Calculated properties

compound	symmetry	case	functional	remark	result
HgGeF$_6$	R-3	-	HSE	-	mean electron effective mass 0.56 m_e
Nb$_2$SO$_3$	Pm	-	HSE06+D3(BJ)	doubtful: the cell and its end members may not have kept one structure	energy of mixing from NbO2 and NbS2 in the R3m structure 7.013 meV/atom
TaNbAsN	Pmm2	-	PET-OMAD-S (machine-learned potential)	-	bulk modulus 233 GPa
CsRb$_2$BiF$_6$	R3	(0001)-plane biaxial strain: +1%	r²SCAN	-	volume 23.4 Å³/atom